| compound | system | method | remark | adsorbate-induced vacuum level shift relative to the adsorbate-free surface [eV] |
|---|---|---|---|---|
| dried amorphous SiO2, with strained, exposed Si and 1.4 free OH per nm² | reacted WF6 (split into F5W (on O) and F (on Si)), coverage 0.69 per nm² | r2SCAN on r2SCAN+rVV10 geometries | one small patch, and a learned potential made the glass; the surface is metastable, as it has a lower form; other products may be lower | 0.38 |